Simulation summary

crystal & space group & theory & shear modulus [GPa] & Young's modulus [GPa] \\
\hline
LiMoS$_{2}$ & P$\bar{1}$ & r2SCAN+rVV10 & 60 & 147 \\
Si$_{3}$Te$_{2}$Se & P$\bar{3}$m1 & r2SCAN+rVV10 & 51 & 119 \\
Sc$_{5}$AsSe$_{4}$ & Immm & r2SCAN & 49 & 124 \\
K$_{2}$GeTe$_{4}$ & P2$_{1}$/c & r2SCAN+rVV10 & 7 & 17 \\
Ti$_{4}$Ni$_{2}$As$_{3}$ & Amm2 & r2SCAN & 83 & 212 \\
LiZn$_{2}$GaSe$_{4}$ & I$\bar{4}$2m & r2SCAN & 25 & 65 \\
FeCo4Al & P3m1 & r2SCAN & 107 & 269 \\
V4O5(PO4)2 & P1 & r2SCAN+U & 74 & 182 \\